Calculated properties

| Formula | System | Theory | Remark | Change in the mean O 1s − In 3d binding energy difference relative to crystalline In₂O₃ [eV] | Δ[EB(O 1s) − EB(Ga 2p)] (mean binding energies, relative to crystalline β-Ga₂O₃) [eV] | Change in the mean O 1s − Zn 2p binding energy difference relative to crystalline ZnO [eV] |
|---|---|---|---|---|---|---|
| a-In–Ga–Zn–O with cation ratio In:Ga:Zn = 5:1:3 | non-defective cell, melt-quench realization 6 | r2SCAN ΔSCF | such values missed their lab check; a learned potential made the glass | -0.03 | -0.34 | -0.41 |